Calculated properties

Formula, Space group, Method, Energy to give off H2 [eV per molecule], Mass that the first step gives off as H2 [%]
K₂MgH₄, I4/mmm, r2SCAN, 1.23, 3.78